Compound, Space group, Case, Method, Result
CdI2-type GeI₂, "P3̄m1, No. 164", -, r²SCAN+rVV10, specific heat capacity at constant volume cV (T = 298 K) 0.226 kJ/(kg K)
alpha-Na2S2, P-62m, -, HSE06 + spin-orbit coupling, intrinsic Seebeck coefficient along the a axis at 900 K 463 uV/K; Seebeck tensor component Scc at 900 K without doping -846 uV/K
SrCu₂GeSe₄, "Ama2, No. 40", -, r2SCAN, powder SHG coefficient 30.4 pm/V; max. d_SHG (all polarizations parallel) 60.1 pm/V; nonlinear optical Miller delta δM 0.081 pm/V
CrZr₃S₈, "R3̄m, No. 166", T/K = 600, r²SCAN+rVV10, cubic anharmonicity of the forces at classical thermal amplitudes as a percentage of the harmonic term 27; percent 4-phonon contribution to τ⁻¹ of heat-carrying phonons 15; percent of lattice heat conduction due to interband phonon tunneling 9
In₂TeO₆, "Pnnm, No. 58", -, r2SCAN, rms displacement u_rms of In along [100] at T = 298 K 0.075 angstrom; root mean square displacement (RMSD) of In along the crystallographic b axis at 298 K 0.062 angstrom; root-mean-square displacement of indium along the c axis at 298 K 0.066 angstrom; rms displacement u_rms of Te along [100] at T = 298 K 0.072 angstrom; root mean square displacement (RMSD) of Te along the crystallographic b axis at 298 K 0.054 angstrom; root-mean-square displacement of tellurium along the c axis at 298 K 0.058 angstrom
Eu₇Cl₂F₁₂, "P6̄, No. 174", 3d5/2 core orbital of europium, HSE06, VBM-referenced binding energy (BE) 1120.89 eV
PtIn6Ga2O8, Fm-3m, -, r2SCAN, orientationally averaged static dielectric constant ε(0) 14.4; average polar optical phonon energy ħω_po 58 meV; average phonon energy 35 meV
wurtzstannite Cu₂ZnSnS₄, -, -, HSE06 + spin-orbit coupling, intrinsic Seebeck coefficient along the a axis at 900 K -356 uV/K; Seebeck tensor component Sbb at 900 K without doping -483 uV/K; Seebeck tensor component Scc at 900 K without doping -514 uV/K